Calculated properties

| compound | space group | system | method | atomic volume [Å³ per atom] |
|---|---|---|---|---|
| OsGaO4 | #14 | -0.5% (100) biaxial strain | DFT (PBEsol) | 10 |
| FeCoPd4Ni5 | Cm | - | EAM (force field) | 13 |